Simulation summary

Formula & Symmetry & Case & Method & Remark & Result \\
\hline
orthorhombic Rb2K2Au4Se3S & Imm2, No. 44 & - & DFT-r2SCAN & - & volume 31 Å³/atom \\
orthorhombic Ga3AlSb4 & Amm2, No. 38 & +1.2% axial strain in the [001] direction & SOGGA & - & volume 29 Å³/atom \\
CaLa2GeO & P4/mmm & on the lattice of CaLa2SnO & DFT-r2SCAN & - & c-axis resistivity scaling figure of merit (ρ_0λ) 14.61 10⁻¹⁶ Ω m² \\
trigonal GaSnSe3 & P-31m, No. 162 & -0.75% (0001) biaxial strain & mTASK & - & theoretical electronic band gap 0.9 eV \\
monoclinic SrAsH & P2_1/m, No. 11 & - & rVV10+SOC & - & theoretical electronic band gap 0.4 eV \\
trigonal Ba3Mg2Cu2Bi4 & P-3m1, No. 164 & - & PET-MAD-S 1.6 (machine-learned potential) & - & frequency of the lowest Γ-point optical mode (negative values denote imaginary frequencies) 33.03 cm-1 \\
YScV2O8 & I-4 & +1.5% biaxial strain in the (001) plane, other dimensions held & PET-MAD-S 1.6 (machine-learned potential) & - & strain energy E_s 5.905 meV atom⁻¹; average in-plane stress (tensile positive) 5.449 GPa \\
cubic Cs2AuCl & Fm-3m, No. 225 & - & rSCAN & - & formation energy from the elements -1.2 eV per atom \\
brownmillerite Sr2In2O5 & - & +1.6% axial strain in the [100] direction & DFT-PBEsol & without LO-TO splitting & maximum zone-center phonon frequency (no LO-TO splitting) 676 cm-1 \\
orthorhombic Ca2HgF6 & Immm, No. 71 & - & DFT (LDA) & - & Debye temperature from elastic wave velocities 376.3 K \\
Nd2PtPdP2 & P-6m2 & on the lattice of La2PtPdP2 & PBEsol+SOC & - & net magnetization 1.1 μ_B/atom \\
KAg3TiSe4 & P-43m & - & DFT-PBEsol & - & static ε_r 7 \\